Compound & Space group & Theory & c-axis resistivity–mean free path product [10⁻¹⁶ Ω m²] \\
\hline
trigonal Ga$_2$Zn$_2$LuSr & P-3m1 & DFT-r2SCAN & 25.90 \\